Calculated properties

r²SCAN on r²SCAN+rVV10 geometries predicts that an F atom (in C5HF6O2; bonded to C; one of 6 alike) of reacted hexafluoroacetylacetone (enol) (split into C5HF6O2 (on Cu) and H (on O)) on pristine Cu2O (111) facet (0.81 nm⁻² coverage) (remark: another termination may be more stable; the surface is metastable, as it has a lower form; includes a rearrangement of the slab; other products may be lower) has a ground-state Bader charge of F of -0.66 e and a full span of initial-state F 1s XPS shifts within the set of like atoms (highest − lowest) of 0.16 eV.